First-principles data

At the r2SCAN level, the recoil ejection of F from the surface of bare p(2×2) buckled-dimer (100) surface of silicon modified by adding 1.7 fluorine atoms per square nanometer (kick along the outward normal to the F atom, which has 1 F-Si bond to the surface and is outermost, 1.18 nm² cell at 0 K) (remark: this method missed its lab check on differences between elements' cohesive energies) shows a frozen-atom removal energy (to take neutral F far away with every atom frozen) of 5.74 eV.